Crystal	Symmetry	System	Theory	Remark	Result	observed
HfNbRh6	P-6m2	Au substituting for Rh (site 2 of 2), 1 in 18	PBEsol	-	mean density of states in a window of roughly ±0.4 eV centred on EF 0.803 states/eV per atom	-
Ta3NbV2C6	P4mm	neutral C vacancy (next to 1 Nb and 5 Ta), 48-atom cell	LDA	-	mean density of states in a window of roughly ±0.4 eV centred on EF 0.455 states/eV per atom	-
TaSe2	C2/m	-	HSE06+D3(BJ)	-	mean density of states in a window of roughly ±0.4 eV centred on EF 0.384 states/eV per atom	-
Sn4Cu3MgCa2	C222, #21	Li replacing Cu (8-fold site), 1 in 9	HISS	-	mean density of states in a window of roughly ±0.4 eV centred on EF 0.290 states/eV per atom	-
Zr3AlN2	P63/mmc	O substituting for N, 1 in 12	LDA	-	mean density of states in a window of roughly ±0.4 eV centred on EF 0.422 states/eV per atom	-
IrMo3Ta4	Pmmm, #47	neutral vacancy on the Ta sublattice (next to 2 Ir and 6 Mo), 32-atom cell	PBEsol	-	mean density of states in a window of roughly ±0.4 eV centred on EF 0.670 states/eV per atom	-
Zn2Au2LaMg	C2/m, #12	-	r2SCAN+SOC	-	mean density of states in a window of roughly ±0.4 eV centred on EF 0.545 states/eV per atom	-
Al4V2Y	I4/mmm, #139	-	r²SCAN	-	mean density of states in a window of roughly ±0.4 eV centred on EF 0.651 states/eV per atom	-
PtCoGe2	P21/m, #11	-	LDA	-	mean density of states in a window of roughly ±0.4 eV centred on EF 0.345 states/eV per atom	-
L12 Ni3Fe	Pm-3m	-	PBEsol	-	mean density of states in a window of roughly ±0.4 eV centred on EF 0.863 states/eV per atom; spin polarisation in the vicinity of the Fermi level -58.07 %; maximum local spin moment 2.876 Bohr magnetons	ordered moment 2.99 μB (Cu3Au type, for Fe, ordered state)
Al3CoRh2	P4/mmm, #123	neutral vacancy on the Co sublattice, 24-atom cell	HSE06	-	mean density of states in a window of roughly ±0.4 eV centred on EF 0.190 states/eV per atom; spin polarisation in the vicinity of the Fermi level 11.20 %; net spin magnetization integrated over the cell 1.759 Bohr magnetons; maximum local spin moment 1.238 Bohr magnetons	-
SnPdPt6	P4/mmm, #123	Cd replacing Sn, 1 in 4	HSE06	-	mean density of states in a window of roughly ±0.4 eV centred on EF 0.734 states/eV per atom	-
SnGaAg2Sr	Imm2, #44	neutral antisite Ag on the Ga sublattice, 25-atom cell	rev-vdW-DF2	-	mean density of states in a window of roughly ±0.4 eV centred on EF 0.420 states/eV per atom	-
Co2Ru7Mo	Cm, #8	neutral vacancy on the Co sublattice (site 1 of 2), 30-atom cell	r²SCAN	-	mean density of states in a window of roughly ±0.4 eV centred on EF 1.028 states/eV per atom	-
Al3CoTa2	P63/mmc, #194	-	r²SCAN	-	mean density of states in a window of roughly ±0.4 eV centred on EF 0.656 states/eV per atom; G_Hill 126.8 GPa; Young's modulus E in the Hill approximation 310.2 GPa; C11 343.7 GPa; C12 94.20 GPa; C13 112.8 GPa	-
Al4Au3Rh3Fe2	I4/mmm, #139	-	PBEsol	-	mean density of states in a window of roughly ±0.4 eV centred on EF 0.523 states/eV per atom; spin polarisation in the vicinity of the Fermi level -43.19 %; maximum local spin moment 2.897 Bohr magnetons	-
GaZr4Sb	P4/mcc, #124	-	r2SCAN+SOC	-	mean density of states in a window of roughly ±0.4 eV centred on EF 0.636 states/eV per atom	-
CuPt4Ca2Ge3	P-4m2, #115	neutral antisite Cu on the Ge sublattice (4-fold site), 30-atom cell	r²SCAN	-	mean density of states in a window of roughly ±0.4 eV centred on EF 0.446 states/eV per atom	-
Au8In2SnPbSb4	Cmmm	-	BEEF-vdW	-	mean density of states in a window of roughly ±0.4 eV centred on EF 0.440 states/eV per atom	-
Ga3Ag8Ba3	P-1, #2	-	MS-PBEl	-	mean density of states in a window of roughly ±0.4 eV centred on EF 0.482 states/eV per atom	-
Ga3ZnZr2	R-3m, #166	-	HSE06	-	mean density of states in a window of roughly ±0.4 eV centred on EF 0.383 states/eV per atom	-
AlMnIrFe	F-43m, #216	-	PBEsol	-	mean density of states in a window of roughly ±0.4 eV centred on EF 0.991 states/eV per atom; spin polarisation in the vicinity of the Fermi level -12.27 %; maximum local spin moment 2.745 Bohr magnetons; magnetocrystalline anisotropy K per atom (K > 0 for an easy axis) 0.000 meV atom⁻¹; magnetocrystalline anisotropy constant K (K > 0 for an easy axis) 0.000 MJ/m³; M_orb for the most magnetic atomic species 0.058 Bohr magnetons	-
Al3Ru6NbTi2	P-3m1, #164	Ta replacing Nb, 1 in 4	HSEsol	-	mean density of states in a window of roughly ±0.4 eV centred on EF 0.540 states/eV per atom	-
Sc2InS4	I41/amd	Se substituting for S, 1 in 16	PBEsol	-	mean density of states in a window of roughly ±0.4 eV centred on EF 0.386 states/eV per atom	-
Ge2MnSe4	R-3m	Fe substituting for Mn, 1 in 4	rVV10	doubtful	mean density of states in a window of roughly ±0.4 eV centred on EF 0.419 states/eV per atom; spin polarisation in the vicinity of the Fermi level 12.95 %; net spin magnetization integrated over the cell 7.89 Bohr magnetons; maximum local spin moment 3.209 Bohr magnetons	-
BiY2O2	I4/mmm, #139	In replacing Bi, 11.1% In	HSE06	doubtful	mean density of states in a window of roughly ±0.4 eV centred on EF 0.123 states/eV per atom	-
LaAg9Zn3	P-1	neutral Zn interstitial, 26-atom cell	PBEsol	-	mean density of states in a window of roughly ±0.4 eV centred on EF 0.377 states/eV per atom	-
Ga3CdZn2V	C2/m, #12	-	GAM	-	mean density of states in a window of roughly ±0.4 eV centred on EF 0.355 states/eV per atom	-
δ′-Ti2N	-	Si replacing Ti, 12.5% Si	r²SCAN	-	mean density of states in a window of roughly ±0.4 eV centred on EF 0.486 states/eV per atom	-
CuNi2Ti	P4/mmm, #123	Pt replacing Ni, 12.5% Pt	r2SCAN-L	-	mean density of states in a window of roughly ±0.4 eV centred on EF 0.526 states/eV per atom	-
GaBSb2	R3m, #160	neutral vacancy on the Sb sublattice (next to 1 B and 3 Ga), 28-atom cell	PBEsol	-	mean density of states in a window of roughly ±0.4 eV centred on EF 0.203 states/eV per atom	-
GaPt6Ba2Ge	R-3m, #166	neutral native Pt interstitial, 30-atom cell	PBEsol	-	mean density of states in a window of roughly ±0.4 eV centred on EF 0.408 states/eV per atom	-